Calculated properties

When gaseous Ag(OH) (name: hydroxosilver) is calculated with ωB97M-V//ωB97X-D3(BJ), the Ag 5s character of the excess-electron orbital in the relaxed anion is 74 %, the O 2p character of the excess-electron orbital in the relaxed anion is 8 %, the residual weight of the relaxed anion's extra-electron orbital after projecting out the occupied free-atom shells is 15 % and the rms radius of the anion orbital holding the extra electron after geometry relaxation is 2.4 Å.